DFT results

- HfB2 in P6/mmm: RPBE on rescaled r2SCAN geometries formation energy per atom -0.98 eV/atom; vs measured: formation enthalpy -336.6 kJ/mol (hexagonal, 298 K)
- ZrSi2 in Cmcm: optB86b-vdW on r2SCAN geometries formation energy per atom -0.67 eV/atom; vs measured: formation enthalpy -151 kJ/mol (C49, 298 K)